DFT results

A-La₂O₃, substitutional Sc on the La site (ScLa), net charge +1, electron spin 1/2, roughly Cs local symmetry by HSE -> net spin magnetization summed over all La sites -0.01 electrons, net spin magnetization summed over all O sites 1.02 electrons, net spin magnetization summed over all Sc sites -0.01 electrons